Mo-doped (10-12)[1-210] symmetric tilt GB in hcp Ru, replacing Ru at the most open boundary site, coverage of one solute atom per 0.69 nm² by r2SCAN (remark: this method missed its lab check) => ΔE_seg (bulk Ru substitutional reference, negative = exothermic segregation) -0.26 eV